crystal & space group & system & functional & remark & result \\
\hline
oxygen vacancy (V_O) in the vicinity of the HfO$_2$/GaAs(110) interface & - & 2.0 Å into the amorphous HfO2 from interface 1, the upper (110) face of GaAs against HfO2, at a site bonded to 3 Hf & HISS & one site in one model; shallow levels aren't counted; a lower structure may be missing & preferred charge state in the p-type limit (Fermi level at the GaAs VBM) 2 e; stable charge state at the CBM of GaAs -2 e \\
Pd(001) top electrode / P4mm PbTiO$_3$(001) / SrO-terminated SrRuO$_3$(001) bottom electrode stack under short-circuit conditions & - & 17 cation planes thick, ending in TiO2, cubic perovskite SrRuO3 and fcc Pd strained to fit the film, abrupt single-domain model & r2SCAN+rVV10 & not checked against measurements & lower principal strain of the bottom electrode to fit the film (positive if tensile) -1.0 %; higher principal strain of the bottom electrode to fit the film (positive if tensile) -1.0 %; lower principal strain of the top electrode to fit the film (positive if tensile) -0.5 %; higher principal strain of the top electrode to fit the film (positive if tensile) -0.5 % \\
amorphous In-Ga oxide (In:Ga = 1:2) & - & O atom (neighbours Ga at 1.82 Å (which has 5 O), Ga at 1.97 Å (5 O), In at 2.09 Å (5 O)), defect-free, quenched sample 5, 1 eV broadening, energy scale calibrated to ZnO's measured peak & r2SCAN with half a core hole & such values missed their lab check; a learned potential made the glass & O K-edge absorption threshold (taken at a cross-section of 0.25 Mb) 531.53 eV; center of mass of the O K-edge XAS spectrum between 528 and 548 eV 539.45 eV; O K-edge XANES peak energy (peak 1 of 3) 533.2 eV; O K-edge XAS peak position (peak 2 of 3) 536.1 eV; O K-edge absorption peak energy (3rd of 3 peaks) 540.2 eV \\
hydrolytic cleavage of the silicon–oxygen bond of the SiO$_2$ model compound Si(OH)$_3$-OSi(OH)$_2$F facilitated by aqueous H$_3$PO$_4$ & - & 3 further explicit waters, etchant at 1 mol/L, associative path & ωB97M-V/C-PCM//B3LYP-D4 & this method missed its lab check & reactant-complex free energy at 25 °C, referenced to the free reactants 6.1 kJ/mol; first transition-state free energy referenced to the reactants at infinite separation (silicon–oxygen bond formation, 25 °C) 53.2 kJ/mol; ΔG of the adduct intermediate with respect to the separate reactants at 25 °C 53.8 kJ/mol; ΔG(TS2, Si–O cleavage + 2 H transfers) vs. separated reactants at 25 °C 65.4 kJ/mol; ΔG of the product complex vs. separated reactants (25 °C) 26.5 kJ/mol \\
fluorinated monoclinic HfO2(-111), with 18.3 F per nm² & - & surface Hf atom (bonded to 3 O and 4 F, and to N of the adsorbate; 2.2 Å below the adsorbate-free surface's top heavy atom) beside intact adsorbed benzotriazole, coverage 0.76 per nm² & r2SCAN on r2SCAN+rVV10 geometries & the surface is metastable, as it has a lower form; a bond of the surface opens & ground-state Bader charge of Hf 2.69 e; Bader charge on core-ionised Hf, counting the hole's positive charge 2.87 e \\
tetragonal Hf$_{0.5}$Zr$_{0.5}$O$_2$:Ti (P42/nmc, Ti at 12.5% of cations) & - & clamped to the polar phase's (001) plane at 0% biaxial strain, in its own lowest orientation, one quasi-random Hf14Zr14Ti4O64 cell & HSE06 on r2SCAN+rVV10 geometries & the same calculation in r2SCAN+rVV10 missed its lab check; the tetragonal cell is distorted, and is tetragonal only on average & energy referenced to the polar Pca21 film 14.7 meV per formula unit \\
amorphous-phase Ga$_2$O$_3$ & - & O atom (bonded to 3 Ga; 2.39 Å from the defect) at an O vacancy with one H 2.5 Å away (charge -1; as H on metal; the missing O was bonded to 3 Ga; the metals nearest to the vacant site are Ga at 1.1 Å, Ga at 1.6 Å, Ga at 2.5 Å, Ga at 3.1 Å and Ga at 3.4 Å) & r²SCAN & not checked against measurements; a learned potential made the glass; metals trap two of the electrons; without the cell's charged background, about 0.2 eV higher per unit of positive charge; with the core hole its sign may differ & initial-state O 1s core-level binding energy shift relative to the O average in the defect-free film 0.07 eV; O 1s BE shift (initial state only, same atom, defective minus pristine) 0.20 eV \\
diffusion of the pair of substitutional Sn and a vacancy on Si sites along the (114)[1-10] symmetric tilt grain boundary in C11b MoSi2 & - & - & RPBE & not checked against measurements & activation energy for migration along [1$\bar{1}$0] 3.07 eV; activation energy for migration along [22$\bar{1}$] 3.88 eV; migration barrier along the easiest direction, referenced to bulk 2.27 eV \\
4H-SiC & #186 & Cl$_\text{C}$-P$_\text{Si}$ associate, 4H polytype, charge +1, spin 1/2, on the hexagonal site of C and the hexagonal site of Si, about Cs symmetry, nucleus: Si with 3 C at 1.83 Å and 1 Cl at 2.46 Å, with the most spin & DD-PBE0 on HSE06 geometries & the isotropic part lacks core polarization & A$_{iso}$(²⁹Si) -89.2 MHz; axial component b of the ²⁹Si hyperfine tensor (A∥ = a + 2b) -41.4 MHz \\
amorphous In-Zn-O with In:Zn = 2:1 & - & O atom (neighbours In at 2.10 Å (which has 4 O), In at 2.11 Å (5 O), In at 2.17 Å (5 O); 1.89 Å from the defect) at an O vacancy (charge +2; the missing O was bonded to 2 In and 1 Zn; nearest metals In at 2.4 Å, Zn at 2.6 Å, In at 2.8 Å, In at 3.0 Å and In at 3.1 Å) & r2SCAN with a full core hole & such values missed their lab check; a learned potential made the glass & E$_{onset}$(with defect) − E$_{onset}$(without defect) for the same atom's O K-edge absorption -0.25 eV; O K-edge NEXAFS centroid shift referenced to the same atom without the defect 0.07 eV \\
reaction Ru(hfac)2(CO)2(g) + 11 HCHO(g) → Ru(s) + 3 C2H4(g) + 17 CO(g) + 12 HF(g) & - & hfac: hexafluoroacetylacetonate & optB88-vdW//rev-vdW-DF2 & this method missed its lab check, putting depositions too far uphill & electronic reaction energy ΔE$_r$ 4.61 eV; ΔG$_{rxn}$ (200 °C, each gas at 1 bar) -11.10 eV; ΔG$_{rxn}$ (300 °C, each gas at 1 bar) -14.15 eV; ΔG$_{rxn}$ (400 °C, each gas at 1 bar) -17.19 eV \\
[Cu(H$_2$P$_2$O$_7$)(H$_2$O)$_5$](aq) + e⁻ ⇌ [Cu(H$_2$P$_2$O$_7$)(H$_2$O)$_2$]⁻(aq) + 3 H$_2$O & - & ligand, in any protonation state: pyrophosphate & ωB97M-V/SMD//B3LYP-D4 with 12 explicit outer waters & the method's mean absolute error on like measurements is 0.19 V & E°_red (vs. SHE) 0.09 V \\
intermediate in the aqueous cleavage of the Ge-O bond of Ge(OH)3-OSiH3 (a cluster model of SiGe's oxide) by OH⁻ & - & 1 further explicit water, etchant at 1 mol/L, associative path; at this point: adduct & ωB97M-V/SMD//B3LYP-D4 & - & Wiberg bond index of the Ge–O bond to the leaving group 0.49; IAO atomic charge at the Ge centre 1.71 e; IAO-derived partial atomic charge on the O being displaced -1.00 e \\
amorphous In2O3 & - & O atom (bonded to 3 In; 2.75 Å from the defect) at an O vacancy with one H 3.3 Å away (charge -1; as H on metal; the missing O was bonded to 3 In; the metals nearest to the vacant site are In at 1.4 Å, In at 1.9 Å, In at 2.3 Å, In at 3.1 Å and In at 3.8 Å) & HSE06 on r2SCAN geometries & such values missed their lab check; a learned potential made the glass; metals trap two of the electrons, and in HSE06 such forms are almost never as stable as charge +1 & ¹⁷O quadrupolar coupling constant C_Q 4.47 MHz \\
amorphous In-Ga-Zn oxide (In:Ga:Zn = 1:3:6) & - & O atom (bonded to 2 Ga and 1 Zn; 3.56 Å from the defect) at an O vacancy (charge +2; the missing O was bonded to 1 Ga and 3 Zn; nearest metals Ga at 2.0 Å, Zn at 2.1 Å, Zn at 2.7 Å, Zn at 2.8 Å and Ga at 3.4 Å) & r²SCAN & such values missed their lab check; a learned potential made the glass & ¹⁷O quadrupolar coupling constant C_Q 4.27 MHz; quadrupolar asymmetry parameter η$_Q$ 0.76 \\
p(2×2) buckled-dimer reconstruction of clean Ge(100) & - & band of the rock of CH3 bonded to N (mixed with the rock of CH3 bonded to C; the lower in wavenumber of 2 such; 4 modes per cell) at the reacting site after the step Hf(NEtMe)4 → Hf(NEtMe)3* + NEtMe*, 1.3 nm² cell & PBEsol & not checked against measurements; another conformer than in r2SCAN+rVV10; the product may have lower forms & IR band intensity per simulation cell (electric field along the surface normal) 2.6 km/mol \\
monoanion [Au(CH$_2$N$_5$)(OH)]⁻ in water solution & - & linear, singlet, ligand bound by 1 ring N; ligand, in any protonation state: 5-aminotetrazolate & B3LYP-D4/C-PCM with no outer waters & - & maximum harmonic frequency ω$_{max}$ 3787 cm⁻¹ \\
wurtzite GaN & P63mc & Au on Ga's site, charge -1, spin 1/2, about C3v symmetry, nucleus: Ga with 4 N at 1.95 to 1.96 Å, 5.15 Å from the atom with the most spin & r2SCAN on HSE06 geometries & the isotropic part lacks core polarization; in a test radical the isotropic part was over 25% off the all-electron value & gallium-69 contact hyperfine constant 26.4 MHz; axial hyperfine coupling constant b of ⁶⁹Ga (with A∥ = a + 2b) 1.86 MHz \\
amorphous Ga-Zn-O with Ga:Zn = 5:1 & - & Ga atom (bonded to 4 O; to 5 O without the defect; 3.87 Å from the defect) at an O vacancy holding one H (charge -1; as H on metal; the missing O was bonded to 3 Ga; nearest metals Ga at 1.9 Å, Ga at 2.0 Å, Ga at 2.5 Å, Ga at 2.9 Å and Zn at 3.0 Å) & LAK on r2SCAN geometries & such values missed their lab check; a learned potential made the glass; metals trap two of the electrons; includes a lasting rearrangement of the glass & ⁷¹Ga quadrupolar coupling constant C_Q 22.7 MHz \\
post-reaction complex for the gas-phase ligand metathesis Ti(CH$_3$)Cl$_3$ + Al(C$_2$H$_5$)$_3$ → Ti(C$_2$H$_5$)Cl$_3$ + Al(C$_2$H$_5$)$_2$(CH$_3$) & - & singlet & ωB97X-D3(BJ) & - & entropy minus the summed entropies of the isolated reactants, all at 1 bar and 298 K -170.2 J/(mol K); length of the extra chlorine-aluminum bond connecting the two reaction partners 2.62 Å; MBO of the extra Cl–Al bond between the two reactants 0.24; Hirshfeld charge of the first reactant fragment -0.03 e \\
hexagonal La$_2$O$_3$ & - & point defect Ge$_\text{La}$, net spin 1 μB at charge -2 and 0 μB at charge -3 & HISS & one charge is never the lowest (negative U); it has rearranged away from the named sites; such values missed their lab check & vertical PL energy, conduction band electron captured by the defect at q = -2 0.09 eV; vertical optical transition energy for electron ionization at q = -3 2.04 eV \\
Ag interstitial in amorphous SiOCN with an H content of 11% & - & charge -1, Fermi level at mid-gap, mean over cells' lowest sites & HSE06 on r2SCAN geometries & not checked against measurements; the glass is a bond-switching model & E$_{sol}$ (ref. free Ag atom) 0.12 eV \\
Ta$_2$C & #164 & interstitial chromium diffusion & RPBE on r2SCAN geometries & not checked against measurements & migration barrier within the (001) plane 2.88 eV; upper limit on the migration energy for diffusion in all three dimensions 4.01 eV; formation energy of the highest transition state for Cr migration, referenced to bulk Cr 7.83 eV \\
surface formed by adsorbing HCl on bare rutile GeO$_2$(110) at an areal density of 0.9 nm⁻² & - & 1.07 nm² cell & r2SCAN+rVV10 & sensitive to the slab's thickness & modification-induced vacuum level shift, measured against the potential deep inside the slab -0.12 eV \\